Simulation summary

When STe$_2$Zr$_3$ [R32] (biaxial ε$_∥$ = +0.8%, (0001) plane) is calculated with DFT-PBE, the strain energy E$_s$ is 1.053 meV atom⁻¹ and the mean in-plane stress σ$_∥$ (positive = tensile) is 1.161 GPa.
We ran GFN1-xTB (tight binding) on AlAs$_3$Ga$_5$P$_3$ [Pm] (biaxial ε$_∥$ = +2.4%, (010) plane) and found that its strain energy E$_s$ is 10.22 meV atom⁻¹ and its mean in-plane stress σ$_∥$ (positive = tensile) is 2.915 GPa.
We ran PET-OMat-S (machine-learned potential) on GeS$_8$Sb$_2$Sc$_2$Sn [C222] (biaxial ε$_∥$ = +1.5%, (001) plane) and found that its strain energy E$_s$ is 2.811 meV atom⁻¹ and its mean in-plane stress σ$_∥$ (positive = tensile) is 1.279 GPa.
We ran SevenNet-0 (machine-learned potential) on Mn$_2$Nb$_2$ScTa [Imm2] (biaxial ε$_∥$ = -1%, (001) plane) and found that its strain energy E$_s$ is 1.392 meV atom⁻¹ and its mean in-plane stress σ$_∥$ (positive = tensile) is -1.259 GPa.